Computed values

α-cristobalite SiO2(101) with 4.9 single silanols per nm², band of the bend of OH bonded to Si (mixed with the Si-O stretch of OH bonded to Si; motion of the slab's own bonds; one mode per cell) at the reacting site before the step O-H* + HfCp(NMe2)3 → O-Hf(NMe2)3* + CpH, 1.6 nm² cell by GGA-PBEsol (remark: not checked against measurements; rough, from few k-points) => integrated IR absorption intensity per cell, summed over both in-plane polarisations 110 km/mol
otherwise H-covered Si(001)-2×1, with its top layer of Ge, band of the symmetric Ge-Si stretch of SiH2 bonded to two Ge (one mode per cell) at the reacting site before the step SiH2* → Si* + H2(g) (bridging the two atoms of one dimer (Ge and Ge)), 2.4 nm² cell by r²SCAN+rVV10 (remark: not checked against measurements) => surface-normal component of the infrared intensity per cell 0.4 km/mol
NH2/NH-terminated β-Si3N4(0001) (6.0 NH2 nm⁻², 6.0 NH nm⁻²), band of the C-C stretch of CH bonded to two C and Hf (mixed with the bend of CH bonded to two C and Hf; the 2nd highest in wavenumber of 3 such; 6 modes per cell) at the reacting site after the step N-H* + Hf(MeCp)2Me(OMe) → N-Hf(MeCp)2(OMe)* + CH4, simulation cell of 1.5 nm² by GGA-PBEsol (remark: not checked against measurements; the product may have lower forms) => surface-normal component of the infrared intensity per cell 8.9 km/mol
hydroxylated m-HfO2(-111) surface (OH coverage: 2.3 nm⁻² terminal, 2.3 nm⁻² bridging), band of the O-H stretch of OH bonded to two Hf (2 modes per cell) at the reacting site before the step O-H* + HfCp2Cl2 → O-Hf(C5H5)2Cl* + HCl, simulation cell of 1.3 nm² by r²SCAN+rVV10 (remark: not checked against measurements; other bonds also changed, which the equation doesn't show) => surface-normal component of the infrared intensity per cell 15 km/mol
a-InGaZnO4 surface at a coverage of 6.9 OH/nm², band of the bend of OH bonded to Ga and In (mixed with the bend of OH bonded to two Zn; the 3rd highest in wavenumber of 3 such; 2 modes per cell) at the reacting site before the step O-H* + O-SiH2(NEt2)* → (O)2SiH2* + HNEt2 (earlier: SiH2(NEt2)2 binds at O-H and loses NEt2 as HNEt2), simulation cell of 1.2 nm² by rev-vdW-DF2 (remark: not checked against measurements; one small patch, and a learned potential made the glass) => surface-normal component of the infrared intensity per cell 21 km/mol